DFT results

Calculations on wurtzite GaN alloyed with Be and Zr at 4.17% and 4.17% of the cation sites, respectively (stress-free, Ga44Be2Zr2N48 SQS supercell, one configuration) with r2SCAN+rVV10 yield a mean Born effective charge of gallium at right angles to the c axis of 2.64 e, a mean Z*zz of Ga (z ∥ c) of 2.78 e, a mean Born effective charge of beryllium at right angles to the c axis of 1.88 e, a mean Z*zz of Be (z ∥ c) of 1.95 e, a mean Born effective charge of zirconium at right angles to the c axis of 3.71 e and a mean Z*zz of Zr (z ∥ c) of 4.19 e. With r2SCAN+rVV10, we obtain for wurtzite GaN alloyed with Ca and Zr at 16.7% and 16.7% of the cation sites, respectively ((0001)-oriented film at -2% biaxial strain, single Ga32Ca8Zr8N48 special quasirandom structure) a mean Born effective charge of gallium at right angles to the c axis of 2.70 e, a mean Z*zz of Ga (z ∥ c) of 2.81 e, a mean Born effective charge of calcium at right angles to the c axis of 2.23 e, a mean Z*zz of Ca (z ∥ c) of 2.29 e, a mean Born effective charge of zirconium at right angles to the c axis of 3.86 e and a mean Z*zz of Zr (z ∥ c) of 4.03 e.